Calculated properties

formula & method & remark & result \\
\hline
ruthenium(101̄1) covered by tantalum digermanide (101̄1) & r2SCAN+rVV10 & - & ideal work of separation (W_sep) 4.58 J m-2; shortest film–substrate distance 2.41 Å; Φ(TaGe₂) − Φ(Ru) -0.494 eV \\
bilayer ZrSe₂ & r2SCAN+rVV10 & this method failed a lab check: work of separation & work of adhesion (Wad) 0.289 J m-2 \\
cubic carbon(100) covered by cobalt distannide (101) & r2SCAN+rVV10 & this method failed a lab check: work of separation & ideal work of separation (W_sep) 2.44 J m-2 \\
iron monosilicide (110) covered by NdHg(110) & r2SCAN+rVV10 & this method failed a lab check: work of separation & ideal work of separation (W_sep) 2.80 J m-2 \\
P-62m SrAs(10-10) on Fm-3m PbTe(111) & r2SCAN+rVV10 & - & ideal work of separation (W_sep) 0.972 J m-2; shortest film–substrate distance 2.79 Å; interface dipole -0.973 eV \\
orthorhombic barium titanate (100) covered by tantalum nitride (101̄0) [P6̄m2] & r2SCAN+rVV10 & this method failed a lab check: work of separation & ideal work of separation (W_sep) 2.03 J m-2 \\
tungsten diselenide (0001) covered by strontium dialuminate (110) & r2SCAN+rVV10 & - & ideal work of separation (W_sep) 0.376 J m-2; shortest film–substrate distance 2.75 Å; interface dipole 0.331 eV \\
cobalt disilicide (111) covered by LaPt₂(111) & r2SCAN+rVV10 & - & ideal work of separation (W_sep) 2.80 J m-2; shortest film–substrate distance 2.29 Å; Φ(LaPt₂) − Φ(CoSi₂) -1.83 eV \\
aluminum carbide (0001) covered by indium(101), lattice match 2 & r2SCAN+rVV10 & this method failed a lab check: work of separation & ideal work of separation (W_sep) 0.720 J m-2 \\
barium stannate (100) covered by RbLaSe₂(101̄4) & r2SCAN+rVV10 & - & ideal work of separation (W_sep) 0.990 J m-2; shortest film–substrate distance 2.40 Å; interface dipole -0.161 eV \\
MgPdF₆(011̄2) covered by monoclinic molybdenum dioxide (101̄) & r2SCAN+rVV10 & this method failed a lab check: work of separation & ideal work of separation (W_sep) 1.34 J m-2 \\
lanthanum bromide (101̄0) covered by potassium(110) & r2SCAN+rVV10 & this method failed a lab check: work of separation & ideal work of separation (W_sep) 0.375 J m-2 \\
P63/mmc MoSe2(0001) on Pna21 CdP2(110) & r2SCAN+rVV10 & - & ideal work of separation (W_sep) 0.364 J m-2; shortest film–substrate distance 2.93 Å; interface dipole -0.110 eV \\
InGaAs₂(001) [zincblende (100)] covered by platinum diarsenide (100) & r2SCAN+rVV10 & - & ideal work of separation (W_sep) 1.18 J m-2; shortest film–substrate distance 2.48 Å; interface dipole 1.55 eV \\
AlGa₃N₄(010) [wurtzite (11-20)] covered by calcium oxide (100) & r2SCAN+rVV10 & - & ideal work of separation (W_sep) 0.911 J m-2; shortest film–substrate distance 1.83 Å; interface dipole -2.11 eV \\
Fm-3m LiCl(100) on I-42d CuGaS2(110) & r2SCAN+rVV10 & - & ideal work of separation (W_sep) 0.338 J m-2; shortest film–substrate distance 2.41 Å; interface dipole -0.868 eV \\
tetragonal hafnium oxide (100) covered by SrBi₂O₄(100) & r2SCAN+rVV10 & - & ideal work of separation (W_sep) 0.948 J m-2; shortest film–substrate distance 2.18 Å; interface dipole -1.27 eV \\
copper(100) covered by cubic tantalum nitride (100), lattice match 3 & r2SCAN+rVV10 & - & ideal work of separation (W_sep) 2.53 J m-2; shortest film–substrate distance 2.28 Å; Φ(TaN) − Φ(Cu) -1.85 eV \\
Y₃TaO₇(010) covered by barium triselenide (001) & r2SCAN+rVV10 & - & ideal work of separation (W_sep) 0.836 J m-2; shortest film–substrate distance 2.40 Å; interface dipole -0.0583 eV \\
copper germanide (100) covered by yttrium antimonide (100) & r2SCAN+rVV10 & - & ideal work of separation (W_sep) 1.43 J m-2; shortest film–substrate distance 2.60 Å; Φ(YSb) − Φ(Cu₃Ge) -0.909 eV \\
KHoS₂(0001) covered by dihafnium sulfide (0001), lattice match 3 & r2SCAN+rVV10 & this method failed a lab check: work of separation & ideal work of separation (W_sep) 0.504 J m-2 \\
Ba₂NF(101̄4) covered by titanium aluminide (110) & r2SCAN+rVV10 & this method failed a lab check: work of separation & ideal work of separation (W_sep) 1.63 J m-2 \\
titanium dioxide (110) [P4₂/mnm] covered by cesium fluoride (110), lattice match 2 & r2SCAN+rVV10 & - & ideal work of separation (W_sep) 0.586 J m-2; shortest film–substrate distance 1.85 Å; interface dipole -2.30 eV \\
P63/mmc Zr(0001) on P6/mmm YCu5(0001) & r2SCAN+rVV10 & - & ideal work of separation (W_sep) 3.44 J m-2; shortest film–substrate distance 2.54 Å; Φ(Zr) − Φ(YCu₅) -0.263 eV \\